First-principles data

monoclinic CaCoY2 (space group C2/m, no. 12) / r2SCAN meta-GGA / magnetization M: 0.0 Bohr magnetons per atom
tetragonal C2MnNiY (space group I-4m2, no. 119) / r2SCAN meta-GGA / magnetization M: 0.0 Bohr magnetons per atom
monoclinic SeTe2Y6 (space group C2/m, no. 12) / r2SCAN+rVV10 / magnetization M: 0.0 Bohr magnetons per atom
tetragonal Pd9ScV2 (space group P4/mmm, no. 123) / r2SCAN meta-GGA / magnetization M: 0.0 Bohr magnetons per atom
orthorhombic CsLiPu2Se4 (space group Cmcm, no. 63) / r2SCAN+rVV10 / magnetization M: 0.0 Bohr magnetons per atom
monoclinic Ag3CdF7 (space group Cm, no. 8) / r2SCAN meta-GGA / magnetization M: 0.2 Bohr magnetons per atom
rhombohedral Cs2KO12Pu3 (space group R-3m, no. 166) / r2SCAN meta-GGA / magnetization M: 0.1 Bohr magnetons per atom
Y5ZnSi2 (space group I4/mcm) / r2SCAN meta-GGA / magnetization M: 0.0 Bohr magnetons per atom
rhombohedral Al2CoSe4 (space group R-3m, no. 166) / r2SCAN+rVV10 / magnetization M: 0.0 Bohr magnetons per atom
rhombohedral N3PuW (space group R3c, no. 161) / r2SCAN meta-GGA / magnetization M: 1.0 Bohr magnetons per atom
monoclinic CeCl6CsPd (space group C2, no. 5) / r2SCAN+U / magnetization M: 0.0 Bohr magnetons per atom
monoclinic Cl5Gd3O6Si2 (space group C2/m, no. 12) / r2SCAN meta-GGA / magnetization M: 0.0 Bohr magnetons per atom